Simulation summary

| compound | symmetry | system | theory | result |
|---|---|---|---|---|
| HgRh | Pm-3m, no. 221 | - | r²SCAN | density 15.01 g/cm³; cohesive energy 2.81 eV/atom; total density of states (TDOS) at EF 0.854 per eV per atom |
| NaTlS2 | R-3m | - | r²SCAN | total magnetic moment per atom 0.00 μ_B/atom |
| AgCuSe | Cmcm | - | HSE06 | calculated energy band gap 0.69 eV |
| SnRa2Br3Cl3 | P2_12_12_1, no. 19 | - | HSEsol | calculated energy band gap 4.39 eV |
| LiNiPO4·3H2O | P3, no. 143 | compare: mixture | LDA | DFT-LDA atomic volume 7.37 Å^3/atom; formation energy in the local density approximation -1.625 eV/atom; maximum atomic moment m_max within the LDA 1.55 μB |
| CoMnBaP2 | Cmme, no. 67 | - | r²SCAN | formation energy per atom -0.88 eV/atom |
| BeOs3Sc3Si2 | P-62m, no. 189 | - | r²SCAN | bulk modulus B0 183 GPa |
| CoCuF6 | R-3, no. 148 | - | r²SCAN | mean atomic volume 10.6 Å^3/atom |